Computed values

Crystal	Symmetry	System	Method	Remark	Result
CaMgRh2Si2	P-3m1	-	mBEEF	-	density of electronic states g(E) within roughly 0.2 eV on either side of the Fermi level 0.543 states/eV per atom
rhombohedral Zn2CoMgO6	R3	at 5 gigapascals	r²SCAN	-	density of electronic states g(E) within roughly 0.2 eV on either side of the Fermi level 0.333 states/eV per atom; spin polarization around the Fermi energy -99.81 %; max. atomic spin moment m_s 1.080 Bohr magnetons
Sn2Se	P63/mmc	-	optPBE-vdW	doubtful	density of electronic states g(E) within roughly 0.2 eV on either side of the Fermi level 0.447 states/eV per atom
MoRh3Al2	P4/mmm	+1.5% uniaxial strain along [001]	HSE	doubtful: the average over energy may be far from the value at the Fermi level itself, and can even change the other way	density of electronic states g(E) within roughly 0.2 eV on either side of the Fermi level 0.206 states/eV per atom
monoclinic NbK2Cl2Br4	C2/m	at 0.5 gigapascals	MS-B86bl	-	density of electronic states g(E) within roughly 0.2 eV on either side of the Fermi level 1.012 states/eV per atom
tetragonal WCo2Ge3	P-4m2	lattice parameters set to Co2WSi3 values	AM05	-	density of electronic states g(E) within roughly 0.2 eV on either side of the Fermi level 0.126 states/eV per atom
orthorhombic ordered ScTe0.75Se0.25	Cmmm	-2.4% [100] uniaxial strain	GGA-PBEsol	-	density of electronic states g(E) within roughly 0.2 eV on either side of the Fermi level 0.587 states/eV per atom; E_strained − E_unstrained 2.736 meV per atom; uniaxial normal stress (compression negative) -1.607 GPa
monoclinic CrZrMg2N4	P2/m	-	GGA-PBEsol	-	density of electronic states g(E) within roughly 0.2 eV on either side of the Fermi level 0.314 states/eV per atom; spin polarization around the Fermi energy 99.64 %; max. atomic spin moment m_s 1.959 Bohr magnetons
tetragonal Al8Au	I4/mmm	-	LAK	-	density of electronic states g(E) within roughly 0.2 eV on either side of the Fermi level 0.300 states/eV per atom
6R-TaSe2	R3m	-	optB88-vdW	-	density of electronic states g(E) within roughly 0.2 eV on either side of the Fermi level 0.630 states/eV per atom
hexagonal PdCaP	P6_3/mmc	under biaxial strain of +2% in the (10-10) plane	r²SCAN	-	density of electronic states g(E) within roughly 0.2 eV on either side of the Fermi level 0.547 states/eV per atom; E_strained − E_unstrained 6.810 meV per atom; average in-plane normal stress (+ tensile, − compressive) 2.749 GPa
tetragonal ZnCu2CrN	P4/mmm	under biaxial strain of -1.5% in the (001) plane	GGA-PBEsol	-	density of electronic states g(E) within roughly 0.2 eV on either side of the Fermi level 0.503 states/eV per atom; spin polarization around the Fermi energy 30.28 %; max. atomic spin moment m_s 1.330 Bohr magnetons; E_MCA (positive: easy axis, negative: easy plane) -0.024 meV per atom; K_u -0.350 MJ/m³; orbital magnetic moment of the most magnetic element -0.009 Bohr magnetons
V7Rh	I4/mmm	-	OFR2	-	density of electronic states g(E) within roughly 0.2 eV on either side of the Fermi level 0.884 states/eV per atom
tetragonal AuSb4	I4_1/a	-	SCAN+rVV10	-	density of electronic states g(E) within roughly 0.2 eV on either side of the Fermi level 0.507 states/eV per atom
cubic CmO2	Fm-3m	under biaxial strain of -0.5% in the (111) plane	EV93	doubtful	density of electronic states g(E) within roughly 0.2 eV on either side of the Fermi level 0.670 states/eV per atom; Fermi-surface average of v_F 1.941 10⁵ m/s; spin polarization around the Fermi energy 100 %
tetragonal InZn2Gd2	P4/mbm	-	HSE12s	-	density of electronic states g(E) within roughly 0.2 eV on either side of the Fermi level 0.490 states/eV per atom; spin polarization around the Fermi energy -32.71 %; max. atomic spin moment m_s 7.333 Bohr magnetons